DFT results

Within r²SCAN+SOC, the PtCu2Al2 (11-20) surface (space group P3m1) (6.1 Å film) is found to have a work function of 4.68 eV.
WNi2Co (space group Ama2) was studied in v2-sregTM, where its mean density of states in a window of roughly ±0.4 eV centred on EF equals 0.801 states/eV per atom.